At the GGA-PBEsol level, La7Ni3 [P63mc] (r2SCAN structure) shows an average carrier speed at the Fermi level of 2.02 ×10⁵ m/s.
At the HSE level, CdTi2C [P6_3/mmc] (r2SCAN structure) shows an average carrier speed at the Fermi level of 6.29 ×10⁵ m/s.
According to HSE, La3MgBi5 [P63/mcm] (r2SCAN structure) (remark: without dispersion, so weakly bound layers or chains may lie too far apart) has an average carrier speed at the Fermi level of 4.87 ×10⁵ m/s.
At the r²SCAN level, LiBaGe2 [Pnma] (r2SCAN structure, axes b < a < c) shows an average carrier speed at the Fermi level of 6.58 ×10⁵ m/s.
According to HSE, IrHfGe [Pnma] (r2SCAN structure, axes b < a < c) has an average carrier speed at the Fermi level of 3.52 ×10⁵ m/s.
According to LAK, Rh3Te2 [Cmcm] (r2SCAN structure, axes a < c < b) has an average carrier speed at the Fermi level of 4.77 ×10⁵ m/s.
According to GGA-PBEsol, D0a Pt3Nb (r2SCAN structure, axes a < c < b) has an average carrier speed at the Fermi level of 3.93 ×10⁵ m/s.
According to GGA-PBEsol, CsCl-type ruthenium monosilicide [Pm-3m] (r2SCAN structure) has an average carrier speed at the Fermi level of 11.4 ×10⁵ m/s.
At the LAK level, shandite (Pb2Ni3S2) (r2SCAN structure) shows an average carrier speed at the Fermi level of 3.29 ×10⁵ m/s.
At the r²SCAN level, Sc2Pd [Fd-3m] (r2SCAN structure) (remark: it has a gap, or nearly one, in some functional, so may be no metal) shows an average carrier speed at the Fermi level of 1.03 ×10⁵ m/s.
At the r²SCAN level, CsCl-type TlCa (r2SCAN structure) shows an average carrier speed at the Fermi level of 10.7 ×10⁵ m/s.
At the GGA-PBEsol level, beta-brass (ZnCu) (r2SCAN structure) shows an average carrier speed at the Fermi level of 13.6 ×10⁵ m/s.
At the LAK level, Al3Ga2Ba3 [P6_3/mmc] (r2SCAN structure) shows an average carrier speed at the Fermi level of 4.49 ×10⁵ m/s.
According to GGA-PBEsol, V2GeC MAX phase (r2SCAN structure) has an average carrier speed at the Fermi level of 3.95 ×10⁵ m/s.
At the GGA-PBEsol level, FeSi-type AlPd (r2SCAN structure) shows an average carrier speed at the Fermi level of 6.29 ×10⁵ m/s.
At the LAK level, Cu2Lu [Imma] (r2SCAN structure, axes a < b < c) shows an average carrier speed at the Fermi level of 6.01 ×10⁵ m/s.
According to HSE, Sn2Cu2La [P4/nmm] (r2SCAN structure) has an average carrier speed at the Fermi level of 8.45 ×10⁵ m/s.
According to r²SCAN, NiLuP [P6_3/mmc] (r2SCAN structure) has an average carrier speed at the Fermi level of 5.17 ×10⁵ m/s.
At the HSE level, Cr2Ta [P6_3/mmc] (r2SCAN structure) shows an average carrier speed at the Fermi level of 4.03 ×10⁵ m/s.
According to HSE, Nb4N5 [I4/m] (r2SCAN structure) has an average carrier speed at the Fermi level of 9.27 ×10⁵ m/s.
At the r2SCAN with spin–orbit coupling level, AuLuSi [P-6m2] (r2SCAN structure) shows an average carrier speed at the Fermi level of 5.89 ×10⁵ m/s.
At the r2SCAN with spin–orbit coupling level, Rh2Lu Laves phase (r2SCAN structure) shows an average carrier speed at the Fermi level of 4.27 ×10⁵ m/s.
According to r²SCAN, Ga13Nb5 [Cmmm] (r2SCAN structure, axes c < a < b) has an average carrier speed at the Fermi level of 4.60 ×10⁵ m/s.
According to r²SCAN, Pd6Ca5Ge6 [Im-3m] (r2SCAN structure) has an average carrier speed at the Fermi level of 6.69 ×10⁵ m/s.